DFT results

C$_4$OS$_5$ (Pc, No. 7), P = 8 GPa / HSE06+D3 / first-shell C bond distance (max.) 1.713 Å / relative volume change -28.87 %
CO$_2$ (Pnma, No. 62), P = 1.5 GPa / HSE06+D3 / first-shell C bond distance (max.) 1.162 Å / relative volume change -12.92 %
C$_4$H$_8$N$_2$O$_2$Se (P$\bar{1}$, No. 2), P = 3 GPa / HSE06+D3 / first-shell C bond distance (max.) 1.394 Å / relative volume change -14.07 %
C$_7$H$_5$NO$_5$ (P$\bar{1}$, No. 2), (100) plane strained biaxially by +0.8% / HSE06+D3 / first-shell C bond distance (max.) 1.463 Å / out-of-plane strain normal to (100) -0.887 %
C$_2$H$_7$N$_3$O$_2$ (P$\bar{1}$, No. 2), (010) plane strained biaxially by -2.4% / HSE06+D3 / first-shell C bond distance (max.) 1.095 Å / out-of-plane strain normal to (010) 2.336 %
SnGe4C (Cm), -1% uniaxial strain along [001] / DFT (r2SCAN) / first-shell C bond distance (max.) 2.208 Å / average transverse strain 0.297 %
C$_{12}$H$_{16}$CdN$_2$O$_8$ (C2/m, No. 12), P = 1.5 GPa / r²SCAN+D3(BJ) / first-shell C bond distance (max.) 1.492 Å / relative volume change -6.734 %
C$_{32}$H$_{30}$O$_8$S$_2$ (P$\bar{1}$, No. 2), P = 0.5 GPa / rVV10 / first-shell C bond distance (max.) 1.498 Å / relative volume change -3.207 %
C$_{10}$H$_{18}$Br$_2$N$_4$S$_2$Sn (P$\bar{1}$, No. 2), P = 6 GPa / r²SCAN+D3(BJ) / first-shell C bond distance (max.) 1.344 Å / relative volume change -20.99 %
C$_{20}$H$_{10}$N$_2$ (P$\bar{1}$, No. 2), P = 2 GPa / r²SCAN+D3(BJ) / first-shell C bond distance (max.) 1.443 Å / relative volume change -10.21 %
C22H18O2 (P-1), at 4 GPa / rVV10 (remark: doubtful: the result may have an error that comes from the set-up or the analysis) / first-shell C bond distance (max.) 1.515 Å
CV$_2$Zr (Cmcm, No. 63), (010) plane strained biaxially by +1.2% / DFT (r2SCAN) / first-shell C bond distance (max.) 2.594 Å / out-of-plane strain normal to (010) -0.855 %
CHf$_3$N$_3$Nb (Amm2, No. 38), (001) plane strained biaxially by -1.5% / DFT (r2SCAN) / first-shell C bond distance (max.) 2.225 Å / out-of-plane strain normal to (001) 0.655 %
C$_2$HfN$_5$Nb$_6$ (Imm2, No. 44), P = 16 GPa / DFT (r2SCAN) / first-shell C bond distance (max.) 2.202 Å / relative volume change -4.705 %
PbCO3 (Pmmn), at 2 GPa / r²SCAN+rVV10 / first-shell C bond distance (max.) 1.303 Å / relative volume change -2.865 %
C8H6Br4 (P-1), at 2 GPa / HSE06+D3 / first-shell C bond distance (max.) 1.477 Å / relative volume change -14.20 %